According to HISS + one-dimensional multiphonon theory with HSE06 coupling, the Si-Al pair (Si_C–Al_Si) in 4H-SiC in P6_3mc (on the quasi-cubic site of C and the quasi-cubic site of Si, net spin 1 μB at charge 0 and 0 μB at charge -1) (remark: the pair isn't bound at some charges; from an extrapolated curve; other routes probably dominate; such values missed their lab check badly, and real capture can be far faster) has a hole capture cross section by direct multiphonon emission at room temperature for the defect in charge state -1 of 8.5e-22 cm².

According to ωB97M-V//ωB97X-D3(BJ), the reactant complex of the gas-phase reaction MoO2Br2 + Si(NH2)3 → MoOBr2 + Si(O)(NH2)3 (doublet; second reactant: a molecular model of a K centre, which is a threefold Si with an unpaired electron; surface modeled: silicon nitride) (remark: not checked against measurements) has an enthalpy relative to the separated reactants at 298 K of -136.3 kJ mol⁻¹.

According to LAK + Landauer transport, Zn at the Σ5(001) twist GB in fcc Ir (taking the place of iridium atoms, 1.35 solute atoms per square nanometre) (remark: the same calculation in r2SCAN missed its lab check on pure metals' clean boundaries; may not be converged) has a solute-induced increase in specific grain boundary resistance of 0.099 fΩ m², a RA product of 0.722 fΩ m², a ⟨R⟩, average electron reflection probability of 59.0 % and a Landauer conductance per unit cross-sectional area of 0.8170 ×10¹⁵ S/m².

According to RPBE, diffusion of the Si vacancy along the (112)[1-10] symmetric tilt grain boundary in C11b MoSi2 (remark: not checked against measurements) has a point-defect segregation energy from bulk MoSi2 (negative if exothermic) of -1.33 eV.